Simulation summary

Pt6AuZn5 intermetallic (space group Immm, orthorhombic) by r²SCAN => mean Bader basin volume (Pt) 17.9 Å³, mean Bader basin volume (Au) 16.7 Å³, mean Bader basin volume (Zn) 10.1 Å³
Pd3CuGa2 intermetallic (space group Ibam, orthorhombic) by r²SCAN => unscreened plasma energy of free electrons 5.21 eV, least unscreened plasma energy over polarisations 4.81 eV, lowest plasmon 14.53 eV, plasmonic quality −ε1/ε2 at 633 nm 0.28, sunlight absorbed by an opaque piece 40 %, daylight through a 10 nm film 24 %